Calculated properties

a-SiO2 with a surface OH coverage of 4.1 per nm², reaction [C7H18NO2Si]* + Ru(tmm)(CO)3 → [C7H18NO2Si]Ru(tmm)(CO)2* + CO (Ru(tmm)(CO)3 = tricarbonyl(trimethylenemethane)ruthenium) at a full inhibitor layer of (3-aminopropyl)triethoxysilane (bound by APTES + H* → SiC7H18NO2* + C2H6O; 1.4 per nm²), less one molecule per cell,, 1.45 nm² cell, gas at 10 Pa; transition-state theory on HSE06-D3(BJ)//r2SCAN+rVV10 (remark: not checked against measurements; an unconfirmed saddle; one patch of a glass that a learned potential made; the slab has a lower form; with estimated vibrations); log₁₀ of the net reaction rate per surface site (s⁻¹) at 150 °C, side reactions ignored: -21.4; log₁₀ of the net reaction rate per surface site (s⁻¹) at 250 °C, side reactions ignored: -17.7; log₁₀ of the net reaction rate per surface site (s⁻¹) at 350 °C, side reactions ignored: -15.1
bare Pt(111), reaction MoCp2H2 → MoH(C5H5)2* + H* (MoCp2H2 = bis(cyclopentadienyl)dihydridomolybdenum), 1.07 nm² cell, gas at 10 Pa; transition-state theory on optB88-vdW//r2SCAN+rVV10 (remark: r2SCAN+rVV10 missed its lab check on sticking probabilities; assumes that the H is carried off; its electronic state is in doubt; the adsorbed molecule has a nearly broken bond; with estimated vibrations); log₁₀ of the net reaction rate per surface site (s⁻¹) at 150 °C, side reactions ignored: 3.9; log₁₀ of the net reaction rate per surface site (s⁻¹) at 250 °C, side reactions ignored: 4.2; log₁₀ of the net reaction rate per surface site (s⁻¹) at 350 °C, side reactions ignored: 4.1; log₁₀ of the net reaction rate per surface site (s⁻¹) at 450 °C, side reactions ignored: 4.1
a-Al2O3 (7.2 OH/nm²) after the reaction O-H* + Mo(NMe2)4 → O-Mo(NMe2)3* + HNMe2, reaction Mo(NMe2)3* + H2 → MoH(NMe2)2* + HNMe2, 1.11 nm² cell, gas at 10 Pa; transition-state theory on HSE06-D3(BJ)//r2SCAN+rVV10 (remark: not checked against measurements; a spin crossing wasn't calculated; a structure isn't fully relaxed; its electronic state is in doubt; one patch of a glass that a learned potential made; the path was followed in a higher electronic state; the precursor's own reaction is doubtful; the slab has a lower form); log₁₀ of the net reaction rate per surface site (s⁻¹) at 150 °C, side reactions ignored: -5.4; log₁₀ of the net reaction rate per surface site (s⁻¹) at 250 °C, side reactions ignored: -3.8; log₁₀ of the net reaction rate per surface site (s⁻¹) at 350 °C, side reactions ignored: -2.8; log₁₀ of the net reaction rate per surface site (s⁻¹) at 450 °C, side reactions ignored: -2.0
bare Cu(111) slab, reaction HfCp(NMe2)3 → C11H22HfN3* + H* (by C-H scission; HfCp(NMe2)3 = (cyclopentadienyl)tris(dimethylamido)hafnium) at a full inhibitor layer of HCOOH (bound by HCOOH → CHO2* + ½ H2; 6.7 per nm²), 1.48 nm² cell, gas at 10 Pa; transition-state theory on optB88-vdW//r2SCAN+rVV10 (remark: not checked against measurements; an unconfirmed saddle; assumes that the H is carried off; the inhibitors move aside, over an unknown barrier; with estimated vibrations); log₁₀ of the net reaction rate per surface site (s⁻¹) at 150 °C, side reactions ignored: 3.5; log₁₀ of the net reaction rate per surface site (s⁻¹) at 250 °C, side reactions ignored: 2.5; log₁₀ of the net reaction rate per surface site (s⁻¹) at 350 °C, side reactions ignored: 1.7
β-Si3N4(0001) with 6.0 OH and 6.0 NH per nm², reaction O-H* + Ru(tmm)(CO)3 → O-Ru(CO)3(tmm·H)* (Ru(tmm)(CO)3 = tricarbonyl(trimethylenemethane)ruthenium) at a full inhibitor layer of bis(dimethylamino)dimethylsilane (bound by SiMe2(NMe2)2 + H* → SiC4H12N* + C2H7N; 2.0 per nm²), less one molecule per cell,, 1.50 nm² cell, gas at 10 Pa; transition-state theory on rev-vdW-DF2//r2SCAN+rVV10 (remark: not checked against measurements; the product can fall back, so it assumes a further step that takes 1 s; the slab has a lower form; with estimated vibrations); log₁₀ of the net reaction rate per surface site (s⁻¹) at 150 °C, side reactions ignored: -11.8; log₁₀ of the net reaction rate per surface site (s⁻¹) at 250 °C, side reactions ignored: -12.2; log₁₀ of the net reaction rate per surface site (s⁻¹) at 350 °C, side reactions ignored: -12.5
bare W(110) slab, reaction Mo(PhEt)2 → C16H19Mo* + H* (by C-H scission; Mo(PhEt)2 = bis(ethylbenzene)molybdenum) at a full inhibitor layer of bis(dimethylamino)dimethylsilane (bound by SiMe2(NMe2)2 → SiC4H12N* + C2H6N*; 1.3 per nm²), less one molecule per cell,, 1.48 nm² cell, gas at 10 Pa; transition-state theory on optB88-vdW//r2SCAN+rVV10 (remark: not checked against measurements; a structure isn't fully relaxed; crowded by its periodic images; with estimated vibrations); log₁₀ of the net reaction rate per surface site (s⁻¹) at 150 °C, side reactions ignored: 3.3; log₁₀ of the net reaction rate per surface site (s⁻¹) at 250 °C, side reactions ignored: 4.1; log₁₀ of the net reaction rate per surface site (s⁻¹) at 350 °C, side reactions ignored: 4.1
a-HfO2 with a surface OH coverage of 6.7 per nm², reaction HfCl4 → HfCl3* + Cl* at a full inhibitor layer of HCOOH (bound by HCOOH + OH* → CHO2* + H2O; 6.7 per nm²), less one molecule per cell,, 1.19 nm² cell, gas at 10 Pa; transition-state theory on ωB97M-V//r2SCAN+rVV10 (remark: not checked against measurements; from a constrained structure, not a true saddle; one patch of a glass that a learned potential made; other bonds change too; the product can fall back, so it assumes a further step that takes 1 s; with estimated vibrations); log₁₀ of the net reaction rate per surface site (s⁻¹) at 150 °C, side reactions ignored: 4.0; log₁₀ of the net reaction rate per surface site (s⁻¹) at 250 °C, side reactions ignored: 4.0; log₁₀ of the net reaction rate per surface site (s⁻¹) at 350 °C, side reactions ignored: 2.0
bare Ru(0001) slab, reaction [C5H6O2]H* + HfCp(NMe2)3 → [C5H6O2]Hf(C5H5)(NMe2)2* + HNMe2 (HfCp(NMe2)3 = (cyclopentadienyl)tris(dimethylamido)hafnium) at a full inhibitor layer of acetylacetone (enol) (bound by Hacac → C5H7O2* + ½ H2; 2.5 per nm²), 1.57 nm² cell, gas at 10 Pa; transition-state theory on rev-vdW-DF2//r2SCAN+rVV10 (remark: not checked against measurements; with estimated vibrations); log₁₀ of the net reaction rate per surface site (s⁻¹) at 150 °C, side reactions ignored: -4.9; log₁₀ of the net reaction rate per surface site (s⁻¹) at 250 °C, side reactions ignored: -5.3; log₁₀ of the net reaction rate per surface site (s⁻¹) at 350 °C, side reactions ignored: -5.5
TiN (100), bare, reaction [C6H5N]H* + MoF6 → [C6H5N]MoF5* + HF at a full inhibitor layer of aniline (bound by aniline → C6H6N* + ½ H2; 4.5 per nm²), 1.78 nm² cell, gas at 10 Pa; transition-state theory on rev-vdW-DF2//r2SCAN+rVV10 (remark: not checked against measurements; from a constrained structure, not a true saddle; the adsorbed precursor is ionized, so this holds only at about one per cell; the top may be a constrained point on the way into the layer; with estimated vibrations); log₁₀ of the net reaction rate per surface site (s⁻¹) at 250 °C, side reactions ignored: -10.5; log₁₀ of the net reaction rate per surface site (s⁻¹) at 400 °C, side reactions ignored: -8.0; log₁₀ of the net reaction rate per surface site (s⁻¹) at 550 °C, side reactions ignored: -6.4
Cu2O(100) model of the Cu native oxide, with 5.6 bridging OH sites per nm², reaction O-H* + Hf(MeCp)2Me(OMe) → O-Hf(MeCp)2(OMe)* + CH4 (Hf(MeCp)2Me(OMe) = methoxo(methyl)bis(methylcyclopentadienyl)hafnium), 1.43 nm² cell, gas at 10 Pa; transition-state theory on r2SCAN+rVV10 (remark: this method missed its lab check on sticking probabilities; with estimated vibrations); log₁₀ of the net reaction rate per surface site (s⁻¹) at 150 °C, side reactions ignored: 1.0; log₁₀ of the net reaction rate per surface site (s⁻¹) at 250 °C, side reactions ignored: 0.1; log₁₀ of the net reaction rate per surface site (s⁻¹) at 350 °C, side reactions ignored: -0.5; log₁₀ of the net reaction rate per surface site (s⁻¹) at 450 °C, side reactions ignored: -0.9
bare Mo(110), reaction [C4H7O]* + Mo(cht)(CO)3 → [C4H7O]Mo(cht)(CO)2* + CO (Mo(cht)(CO)3 = tricarbonyl(cycloheptatriene)molybdenum) at a full inhibitor layer of butanal (bound by butanal → C4H7O* + ½ H2; 5.9 per nm²), 1.54 nm² cell, gas at 10 Pa; transition-state theory on rev-vdW-DF2//r2SCAN+rVV10 (remark: not checked against measurements; from a constrained structure, not a true saddle; the final products' energy is unknown; with estimated vibrations); log₁₀ of the net reaction rate per surface site (s⁻¹) at 150 °C, side reactions ignored: -47.0; log₁₀ of the net reaction rate per surface site (s⁻¹) at 250 °C, side reactions ignored: -38.9; log₁₀ of the net reaction rate per surface site (s⁻¹) at 350 °C, side reactions ignored: -33.3